- BaSn2Te3 (P-3m1, trigonal), ordered P-3m1 structure with 17% unlike-atom pairs: LDA (remark: doubtful: it includes the strain energy of another functional's geometry) formation energy -0.78 eV/atom
- ordered InAs0.875Sb0.125 (P-4m2, tetragonal): LDA formation energy -0.19 eV/atom
- TiH4 (C2/c, monoclinic), 2 GPa: r²SCAN-L density of states within about 0.2 eV of the Fermi level 0.077 states/eV per atom
- Cu3Al (P63/mmc, hexagonal), (10-10) in-plane biaxial strain of -2.25%: PBEsol density of states within about 0.2 eV of the Fermi level 0.306 states/eV per atom, energy relative to the unstrained cell 9.882 meV/atom, mean in-plane stress, positive in tension -6.118 GPa
- V6RuCo (Pm-3, cubic): r²SCAN+rVV10 density of states within about 0.2 eV of the Fermi level 0.770 states/eV per atom
- Pd4Ag (R-3m, rhombohedral), ε_[11-20] = +1%, uniaxial: PET-OMAD-S (machine-learned potential) energy relative to the unstrained cell 0.490 meV/atom, uniaxial stress, positive in tension 1.025 GPa
- Hf2Ge (I4/mcm, tetragonal), (110) in-plane biaxial strain of +1.6%, no out-of-plane cell relaxation: HSE06 energy relative to the unstrained cell 10.07 meV/atom, mean in-plane stress, positive in tension 4.945 GPa
- BaSiO3 (P212121), +2.4% biaxial strain in the (001) plane, other dimensions held: SCAN0 onset of strong absorption (10 per μm) 8.255 eV, reflectance at 589 nm 5.503 %, refractive index at 589 nm 1.613, extinction coefficient at 589 nm 0.000, refractive index at 193 nm 1.767, extinction coefficient at 193 nm 0.000; vs experiment: unstrained BaSiO3 (P212121): refractive index 1.67